Simulation summary

C2/m CuAl(11-2) on Fm-3m CaO(100); r2SCAN+rVV10 with HSE06 band edges (remark: this method failed a lab check: a barrier's change between two metals on one substrate); n-type Schottky barrier: 2.02 eV; p-type Schottky barrier: 3.29 eV
fcc Cu (100) covered by body-centered cubic Ra (100); r2SCAN+rVV10; ideal work of separation: 1.31 J m-2; smallest cross-interface atomic separation: 2.88 angstrom; Φ(Ra) − Φ(Cu): -2.23 eV